First-principles data

Ga2O3 (C2/m, No. 12), β-Ga2O3 structure, b < c < a, β = 104°, uniaxial compression along [010], all other stress components relaxed / r2SCAN meta-GGA / (V − V0)/V0 at 0.8% strain in compression -0.3 % / (V − V0)/V0 at 2% strain in compression -0.9 % / (V − V0)/V0 at 4% strain in compression -1.9 % / (V − V0)/V0 at 6% strain in compression -2.9 % / (V − V0)/V0 at 8% strain in compression -3.8 % / (V − V0)/V0 at 10% strain in compression -4.9 %
gaseous AuMe3(PMe3)⁺, doublet, cation of: trimethyl(trimethylphosphine)gold / ωB97X-D3(BJ) / Au partial atomic charge (Hirshfeld) 0.47 e / minimum Hirshfeld partial charge on any one CH3 ligand -0.09 e / most positive Hirshfeld ligand charge q(CH3) 0.09 e / Hirshfeld charge on the trimethylphosphine ligand 0.45 e / Hirshfeld spin population on the Au atom 0.15 / lowest methyl ligand spin population (Hirshfeld) -0.01
4H-SiC(0001), with one H on each top Si atom, after adsorbing 3.1 HCl per nm², 0.98 nm² cell / HSE06//r2SCAN+rVV10 (remark: a rebuilt layer, which a real surface needn't reach; on the hexagonally stacked one of this polytype's two terraces; r2SCAN+rVV10 missed its lab check on level shifts) / change in the vacuum level from the unmodified surface, with potentials aligned deep in the slab 0.44 eV
shorted MIM capacitor with a wurtzite AlN(0001) dielectric and V(110) electrodes, 8 cation monolayers, single-domain state, abrupt contacts to body-centred cubic V strained onto the film / PBEsol on r2SCAN+rVV10 geometries (remark: the same calculation in HSE06 missed its lab check) / Φn (P pointing away from the interface) 1.44 eV / electron barrier Φe at the interface with positive bound polarization charge 2.41 eV / hole barrier Φh at the interface with negative bound polarization charge 2.81 eV / hole barrier height for polarization directed toward the interface 1.84 eV
bare Si(100), with buckled dimers (p(2×2)), reaction AlMe2(OiPr) → AlMe(OiPr)* + Me* (dissociative adsorption), 1.18 nm² cell / r2SCAN+rVV10 / Al-Si internuclear distance across the new bond in the optimized product structure 2.38 Å / C-Si internuclear distance across the new bond in the optimized product structure 1.89 Å
the reaction Ni(CH2CHCH2)* → Ni(CH2CHCH)* + H* on Al/Ni-terminated NiAl(110) / harmonic transition-state theory on r2SCAN+rVV10//rev-vdW-DF2 (remark: the same calculation in rev-vdW-DF2 missed its lab check on barriers) / log10(kf/s⁻¹) at 200 °C 1.0 / log10(kf/s⁻¹) at 300 °C 2.9 / log10(kf/s⁻¹) at 400 °C 4.3 / log10 of the site-normalized backward rate constant in s⁻¹ at unit coverages, 300 °C 6.2
free pair of neutral lithium and iron atoms, ΔE = E_pair − ΣE_atom, lowest electronic state identified / scalar-relativistic MP2 (remark: not checked against measurements) / interaction energy at a separation of 0.7 Å 61.74 eV / interaction energy at a separation of 0.8 Å 36.38 eV / interaction energy at a separation of 0.9 Å 21.80 eV / interaction energy at a separation of 1 Å 13.72 eV / interaction energy at a separation of 1.1 Å 8.160 eV / interaction energy at a separation of 1.2 Å 5.461 eV
β-Si3N4, gallium dopant on a silicon site, total magnetization (μB): 1 for q = 0, 0 for q = -1 / DD-r2SCAN (remark: such values missed their lab check) / ħΩ (charge 0, 0/-1 configuration coordinate) 55 meV / ΔE_rel at q = -1, initial geometry q = 0 0.99 eV / electron–phonon coupling strength (Huang–Rhys factor) in charge state -1, from the geometry of charge state 0 14 / ħΩ (charge -1, 0/-1 configuration coordinate) 64 meV / spectral width of the emission at T = 0 K (e⁻ capture, initial q = 0) 0.65 eV
O atom adsorbed on Rh(111) at an O precoverage of 11.9 nm⁻², surface cell area 1.01 nm² / rev-vdW-DF2 / net Bader charge of the adsorbate -0.66 e / ΔΦ_ads -0.02 eV / maximum harmonic vibrational wavenumber of the adsorbate 536 cm⁻¹
TiN (100), bare, reaction MoO2Cl2 → MoO2Cl* + Cl* at a full inhibitor layer of ethanethiol (bound by EtSH → C2H5S* + ½ H2; 5.0 per nm²), 1.78 nm² supercell / rev-vdW-DF2//r2SCAN+rVV10 (remark: not checked against measurements; from a constrained structure, not a true saddle) / TS energy relative to separated reactants -1.35 eV / shift of the transition-state energy by the inhibitor, inhibited less uninhibited surface, each at its best site 1.90 eV
an isolated pair of neutral B and Pt atoms, lowest electronic state found, relative to the separate atoms / scalar-relativistic MP2 (remark: not checked against measurements; lacks spin-orbit coupling, which matters here) / interaction energy at a separation of 0.8 Å 116.0 eV / interaction energy at a separation of 0.9 Å 65.60 eV / interaction energy at a separation of 1 Å 36.09 eV / interaction energy at a separation of 1.1 Å 18.51 eV / interaction energy at a separation of 1.2 Å 7.822 eV / interaction energy at a separation of 1.3 Å 1.255 eV
gas-phase dissociative electron attachment e⁻ + AsH(vinyl) → As(vinyl) + H⁻ / PBE0-D3(BJ)//ωB97X-D3(BJ) (remark: not checked against measurements) / thermochemical threshold at 0 K 2.27 eV
free pair of neutral ruthenium and thallium atoms, lab energies for Tl on stationary Ru, classical scattering off the repulsive wall of the lowest electronic state found / scalar-relativistic r2SCAN (remark: not checked against measurements) / nuclear stopping cross-section εn at an incident energy of 302 eV 750 eV Å² / nuclear stopping cross-section εn at an incident energy of 907 eV 1460 eV Å² / nuclear stopping cross-section εn at an incident energy of 3022 eV 2800 eV Å² / nuclear stopping cross-section εn at an incident energy of 9066 eV 4740 eV Å²
gas-phase reaction Si(OtBu)4 + HF → SiF(OtBu)3 + tBuOH / PBE0-D3(BJ) / magnitude of the imaginary frequency at the transition state 344 cm⁻¹ / breaking F-H bond length in the transition state 1.313 Å / breaking Si-O bond length in the transition state 1.780 Å / RTS(O-H) for bond formation 1.060 Å / RTS(Si-F) for bond formation 2.082 Å
polar orthorhombic (Pca21) Hf0.5Zr0.5O2 with Bi on 12.5% of the cation sites and compensating vacancies on 3.12% of the O sites, stress-free, one quasi-random Hf14Zr14Bi4O62 cell, lowest unconstrained path found for polarization reversal in 32 formula units / HSE06 on r2SCAN+rVV10 geometries / calculated VBM–CBM gap (at the transition state) 3.74 eV
the gas-phase dissociative electron attachment e⁻ + SiCl(SH) → SiCl⁻ + SH / PBE0-D3(BJ)//ωB97X-D3(BJ) (remark: not checked against measurements) / thermochemical threshold at 0 K 2.33 eV